DFT results

DFT-r2SCAN run on (001)-oriented WCr surface (No. 74), 12.8 Å film finished: work function φ = 4.90 eV
DFT-HSE06 run on NiAs-type AlP (P63/mmc), (11-20) surface, 10.7 Å film finished: work function φ = 5.89 eV
DFT-HSE06 run on (100)-oriented NbNiSi2 surface (No. 129), 7.1 Å film (remark: doubtful) finished: work function φ = 4.55 eV
DFT-PBEsol run on (100)-oriented Mn4RhCo3 surface (No. 139), 4.0 Å film finished: work function φ = 4.75 eV